Calculated properties

Calculations on Ba3As2P (P-62m, No. 189) with HSE yield a theoretical band gap of 1.0 eV. Calculations on FeRhCo2 (P4/mmm, No. 123) with HSE yield a theoretical band gap of 0.0 eV. With HSE, we obtain for PbPdSe2O6 (C2/c, No. 15) a theoretical band gap of 3.1 eV. With GGA-PBEsol, we obtain for Ti5CrMn6 (Immm, No. 71) (-1.5% uniaxial deformation along [010]) a theoretical band gap of 0.0 eV. Calculations on MgZnSiAl2 (I4mm, No. 107) (+1% uniaxial deformation along [110]) with HSE yield a theoretical band gap of 0.0 eV. Calculations on Ba2Sc2Sn2O (I4/mmm, No. 139) (same cell size and shape as Ba2Y2Sn2O) with HSE yield a theoretical band gap of 0.0 eV. With GFN1-xTB (tight binding), we obtain for NbTiMoS6 (P3m1, No. 156) (+2% (0001) biaxial strain) (remark: doubtful: it relaxed to a cell whose proportions differ from the given one's by over 8%) a theoretical band gap of 0.0 eV. Calculations on ordered MgSn0.5Si0.5N2 (I-4, No. 82) (ε_biax = -4.5% in the (001) plane, all other strains zero) with GW (G₀W₀@r²SCAN) yield a theoretical band gap of 4.4 eV. Calculations on AlBiSe (P21/m, No. 11) with r²SCAN+D3(BJ) yield a theoretical band gap of 0.7 eV. With HSE, we obtain for X2-scandium oxyorthosilicate (C2/c, No. 15) (ε_biax = +1.5% in the (001) plane, all other strains zero) a theoretical band gap of 6.3 eV. With GGA-PBEsol, we obtain for Mg3VIr4 (R-3m, No. 166) a theoretical band gap of 0.0 eV. With vdW-DF3-opt1, we obtain for C4H10O (P1, No. 1) (pressurized to 3 GPa) a theoretical band gap of 6.1 eV. Calculations on CoZn3 (I4/mmm) with HISS yield a theoretical band gap of 0.0 eV. With optB88-vdW, we obtain for Cu7Cd (Fm-3m, No. 225) (pressurized to 20 GPa) a theoretical band gap of 0.0 eV. Calculations on CuAlSSe (I212121, No. 24) with HSEsol yield a theoretical band gap of 2.6 eV. Calculations on GeH3BrClF (Pnma) with HSE06+D3(BJ) yield a theoretical band gap of 3.9 eV.